According to DFT (r2SCAN), an O vacancy complexed with substitutional Ge on the Al site in alpha-alumina (most favourable atomic arrangement for each defect charge) (remark: not checked against measurements) has a (0/+) defect level above the top of the valence band of 4.87 eV, a rate of change with pressure of E_T − E_V for the (+1/0) level of 24 meV/GPa and a pressure coefficient of the (+1/0) transition level relative to the conduction band, as depth below the CBM of 25 meV/GPa.

At the hybrid DFT (HSE06) level, substitutional Be on the Ge site in GeSi₃ (P4̄m2, #115) (ordered phase of the alloy) (remark: may be too deep; this method missed its lab check) shows a (2-/-) defect level above the top of the valence band of 0.56 eV and a (2-/-) defect level below the bottom of the conduction band of 0.36 eV.

At the DD-r2SCAN level, H at an interstitial site in HfZrO₄ (HZO) (Pc, #7) (atomically ordered alloy, global-minimum geometry for each charge state q) (remark: not checked against measurements) shows a (-/+) defect level above the top of the valence band of 4.39 eV, a rate of change with pressure of E_T − E_V for the (+1/-1) level of 5 meV/GPa and a pressure coefficient of the (+1/-1) transition level relative to the conduction band, as depth below the CBM of 9 meV/GPa.

At the r2SCAN+rVV10 level, C_Se in freestanding 1L WSe₂ (2H phase, biaxial strain ε = −2%) (remark: such values missed their lab check) shows an acceptor ionization energy (-/0) of 1.01 eV, a (-/0) defect level below the bottom of the conduction band of 0.75 eV, a (0/-1) charge transition level relative to the vacuum level of -4.25 eV, a (2-/-) defect level above the top of the valence band of 2.18 eV, a (2-/-) defect level below the bottom of the conduction band of -0.42 eV and a (-1/-2) charge transition level relative to the vacuum level of -3.08 eV.

At the DD-r2SCAN level, N on Ga's site in wurtzite GaN (P63mc) (net spin 1 μB at charge +1 and 0 μB at charge 0) shows a (0/+) defect level above the top of the valence band of 2.08 eV and a donor ionization energy (0/+) of 1.61 eV.

At the hybrid DFT (HSE06) level, substitutional F on the O site in tetragonal lead titanate (P4mm, #99) (substitutional site 1b, coordination number 1 with Ti ligands, mean bond length at the site 1.76 Å) (remark: the host's gap is unsure; this method missed its lab check) shows a (0/+) defect level above the top of the valence band of 2.34 eV and a donor ionization energy (0/+) of 0.80 eV.

According to G0W0@r2SCAN + r2SCAN relaxation energies, B at an interstitial site in α-quartz silica (remark: a lower state may be missing; the host's gap may be too narrow; not converged with the cell's size; not checked against measurements) has a (-/+) defect level above the top of the valence band of 5.91 eV and a (2-/-) defect level above the top of the valence band of 8.72 eV.

At the DFT (r2SCAN) level, one N atom replacing one O atom in amorphous In-Ga-Zn oxide (In:Ga:Zn atomic ratio 4:1:1) (on the oxygen site formerly bound to gallium at 2.00 Å, zinc at 2.07 Å and indium at 2.27 and 2.30 Å) (remark: a learned potential made the glass; not checked against measurements, and a related check on crystals missed; one site in one model) shows a (-/+) defect level above the top of the valence band of 1.27 eV.

At the HISS level, substitutional S on the O site in monoclinic hafnium oxide (oxygen site having 3 hafnium neighbours, mean distance 2.08 Å, excess of spin-up over spin-down worth 1 μB at charge +5 and 0 μB at charge +4) (remark: it has rearranged away from the named sites; one charge is never the lowest (negative U); the same atoms are lower as another defect; an unsure charge correction; the host itself traps this carrier about as well; this method missed its lab check) shows a (4+/5+) defect level above the top of the valence band of 0.71 eV and a (4+/5+) defect level below the bottom of the conduction band of 5.87 eV.

At the dielectric-dependent range-separated hybrid r2SCAN level, Mo interstitial inside the layer of free-standing monolayer 2H-MoSe₂ (remark: the defect holds the carrier little better than the perfect sheet does; the same atoms are lower as another defect; such values missed their lab check) shows a (2-/-) defect level above the top of the valence band of 2.60 eV, a (2-/-) defect level below the bottom of the conduction band of -0.17 eV and a (-1/-2) charge transition level relative to the vacuum level of -3.38 eV.

According to dielectric-dependent range-separated hybrid r2SCAN, rhenium occupying one molybdenum site in a single layer of 2H-MoS₂ in vacuum with both in-plane lattice constants expanded by 4% (remark: depends on the cell's size; such values missed their lab check) has a (0/+) defect level above the top of the valence band of 0.97 eV, a donor ionization energy (0/+) of 0.79 eV and a (+1/0) charge transition level relative to the vacuum level of -5.39 eV.

At the DFT (r2SCAN) level, an interstitial Ni solute atom in hydrogen-containing amorphous silicon nitride (SiN:H, 20% H) (mean of per-cell minimum-energy sites) (remark: not checked against measurements; the glass is a bond-switching model; the guest binds to a flaw of the glass in some cells) shows a (+/2+) defect level above the top of the valence band of 0.75 eV and an acceptor ionization energy (-/0) of 2.67 eV.